Simulation summary

PBEsol ΔSCF on r2SCAN geometries run on sphalerite-type CdTe, hydrogen–silver defect pair (H_i–Ag_Cd), charge 0, atom: Te with 1 H at 1.70 Å and 3 Cd at 2.92 Å, 1.7 Å from the defect (remark: such values missed their lab check, which had only other elements) finished: binding-energy shift of the Te 3d photoemission peak from its position in the defect-free material = 0.68 eV